## cubic iridium in Fm-3m, #225, complex of substitutional Cu_Ir with off-centre O_Ir, 108-site supercell, 3.34 Å apart, on lattice sites 3.85 Å apart, sharing 2 host neighbours, O beside 3 Ir
r2SCAN results
minimum O-Ir distance: 2.00 Å
displacement of O from the ideal lattice site: 1.11 Å